Calculated properties

formula, space group, system, method, remark, result, lab value
triclinic Ni₁₅RhSi₈O₃₂, P1̄, -, HSE06, -, volume 9.4 Å³ per atom, -
tetragonal Mn₁₁Pd₂₁, P4/mmm, -, PBEsol, -, largest atomic moment 3.84 μB; magnetisation 0.51 T; size of the spin polarisation at Fermi level 6 %; lead of parallel spins over the best other order -172 meV per magnetic atom, "ordered moment = 4 μB (for Mn, neutron diffraction)"
CaSn4Te5, I4/mmm, -, optB86b-vdW, -, formation energy -0.57 eV per atom, -
hexagonal ErPdSn, P6̄2m, -, r2SCAN, 4f moments left out, net magnetic moment 0.00 μB per atom, -
rhombohedral CrNbI₆, R3, -, r2SCAN, -, bulk modulus 10 GPa, -
hexagonal Er₂PdAl₃, P6₃/mmc, -, r2SCAN, -, density 7.60 g/cm³; energy above competing phases 25 meV/atom; states at Fermi level 0.59 per eV per atom, -
orthorhombic YAlC, Cmcm, -, r2SCAN, -, mean surface energy of the equilibrium shape 1.04 J/m²; share of the equilibrium shape on its main form of face 74 %; flatness of the equilibrium shape 1.049; elongation of the equilibrium shape 1.43; sphericity of the equilibrium shape 0.87; formation energy of a 5 nm particle -0.167 eV per atom, -
TmPt2Si, Pnma, (201) surface, r2SCAN, -, work function 4.22 eV, -